DFT results

Task: estimate the r²SCAN+rVV10 result for F2O6P2Pa (space group P-3m1, No. 164).
Answer: magnetic moment 0.1 μB per atom

Q: What does DFT (r2SCAN) give for F12K4PdZn3 (space group Im-3m, No. 229)?
A: The magnetic moment is 0.0 μB per atom.